Formula; System; Theory; Remark; Pt 4f chemical shift from the mean binding energy in the electrode interior [eV]
amorphous HfO2 film between (111)-oriented platinum electrodes; "Pt atom (bonded to 9 Pt at 2.67 to 2.92 Å and 1 Hf at 3.44 Å; in the electrode's outer plane) in a stack"; r²SCAN ΔSCF; "atoms' shifts narrowly missed their lab check; one small model of the interface; the stack has a lower, rebuilt form"; -0.15